Sc3Rh4Al in R-3m by DFT-r2SCAN => calculated band gap 0.00 eV